First-principles data

Within DFT-r2SCAN, an O atom (bonded to 2 In and 1 Zn; 2.99 Å from the defect) at an O vacancy holding one H (charge -1; as H on metal; the missing O was bonded to 2 In and 1 Ga; nearest metals Ga at 1.8 Å, In at 2.2 Å, Zn at 2.7 Å, Ga at 3.0 Å and In at 3.2 Å) in InGaZnO4 in a low-density amorphous state at 4.75 g/cm³ (remark: not checked against measurements; a learned potential made the glass; it may ionize in a larger cell; metals trap two of the electrons, and in HSE06 such forms are almost never as stable as charge +1; without the cell's charged background, about 0.2 eV higher per unit of positive charge; with the core hole its sign may differ) is found to have an O 1s binding energy shift without final-state effects, relative to the O average in the defect-free film of -0.51 eV and an O 1s BE shift (initial state only, same atom, defective minus pristine) of 0.07 eV.